Calculated properties

Crystal	Symmetry	System	Method	Remark	Result
bare Ru(0001)	-	band of the bend of CH bonded to two C and Ru (the 5th highest in wavenumber of 6 such; one mode per cell) at the reacting site before the step C5H5* → C5H4* + H* (earlier: Cp is adsorbed alone), 1.0 nm² cell	r2SCAN+rVV10	not checked against measurements	IR band intensity per simulation cell (electric field along the surface normal) 0.0 km/mol
clean Mo(110) surface	-	surface Mo atom (bonded to 10 Mo, and to C and Al of the adsorbate; 0.2 Å above the adsorbate-free surface's top heavy atom) beside the adsorbed product of the step AlHMe2 → AlMe2* + H*, adsorbed at an areal density of 0.89/nm²	PBEsol ΔSCF on r2SCAN+rVV10 geometries	its lab check passed, but had no case like this; the product may have lower forms	Mo 3d5/2 core-level binding energy relative to EF (calibrated against one experimental peak) 227.89 eV; Mo 3d5/2 binding energy shift relative to the substrate peak -0.01 eV
monoclinic HfO2	P21/c	C on O's site next to Sn on Hf's site, charge +1, spin 1/2, on the O site with 3 Hf at a mean 2.08 Å, about C1 symmetry, nucleus: Sn with 5 O at 2.06 to 2.19 Å and 1 C at 2.14 Å, part of the defect, 2.14 Å from the atom with the most spin	HSE06	this charge is never the stable one; the isotropic part lacks core polarization	¹¹⁹Sn isotropic hyperfine parameter 739 MHz; ¹¹⁹Sn dipolar hyperfine coupling T (A∥ = a_iso + 2T) 9.57 MHz
hafnon (HfSiO₄)	-	La on the Hf site complexed with H at an interstitial site, lowest-energy structure taken separately for each charge	HSE06	the supercell may bias an open shell's anisotropy; a charge isn't stable at this strain; not checked against measurements	defect level E(+2/+1) − Ev, (001) biaxial strain of +2% 0.111 eV
4H-SiC	P63mc	Ru on Si's site, on the hexagonal site of Si, net spin 0 μB at charge 0 and 1 μB at charge -1	r2SCAN	from an extrapolated curve; such barriers missed their lab check, and real ones can be far lower	classical activation energy for electron capture at charge 0, from the CC diagram 0.00 eV
elementary step SiH₂I₂* → SiHI₂* + H* on the Si-terminated (10-12) surface of NbSi₂ at a preadsorbed Si coverage of 13.7 nm⁻²	-	A = 1.53 nm²	RPBE//rev-vdW-DF2	the layer has a lower arrangement that the search missed; the reactant is unbound in this method, so this means little	activation energy from the adsorbed reactant 0.62 eV
amorphous In-Zn mixed oxide with a molar In-to-Zn ratio of 1:5	-	O atom (of a hydroxyl; neighbours Zn at 1.99 Å (which has 4 O), Zn at 2.04 Å (4 O), Zn at 2.16 Å (5 O); H at 1.024 Å; 1.02 Å from the defect) at interstitial H (charge +1; as a hydroxyl; nearest metals Zn at 2.2 Å, Zn at 2.4 Å, Zn at 2.5 Å, Zn at 2.6 Å and Zn at 3.0 Å)	r2SCAN	such values missed their lab check; a learned potential made the glass; includes a lasting rearrangement of the glass; the sign means little, as η is near 1	electric quadrupole coupling constant C_Q of the O-17 nucleus 2.77 MHz; EFG asymmetry parameter η 0.91
amorphous In-Zn mixed oxide with a molar In-to-Zn ratio of 1:2	-	O atom (bonded to 1 In and 3 Zn; 3.25 Å from the defect) at interstitial H (charge -1; as H on metal; nearest metals Zn at 1.6 Å, Zn at 1.7 Å, In at 2.8 Å, Zn at 2.8 Å and Zn at 3.3 Å)	LAK on r2SCAN geometries	such values missed their lab check; a learned potential made the glass; usually not the lowest form at this charge	electric quadrupole coupling constant C_Q of the O-17 nucleus -1.24 MHz